First-principles data

| Crystal | Space group | Method | Mean atomic volume [A^3/atom] |
|---|---|---|---|
| tetragonal Ba₂TiNbO₆ | P4/mmm | MACE-MPA-0 (machine-learned potential) | 14 |